DFT results

optB88-vdW//rev-vdW-DF2 predicts that the reaction cyclo[C(CH3)CH2CHCHCHCH]* → PhMe* + H* on Mo(110) (remark: the same calculation in rev-vdW-DF2 missed its lab check) has a forward barrier E_a,fwd, referenced to the adsorbed reactant of 0.11 eV.
RPBE//rev-vdW-DF2 gives the reaction AlH2(Me-amd)* → AlH(Me-amd)* + H* on Ru(0001) (Me-amd: N,N'-dimethylacetamidinate) a forward barrier E_a,fwd, referenced to the adsorbed reactant of 0.05 eV and a transition-state energy relative to the gas-phase reactant of -2.58 eV.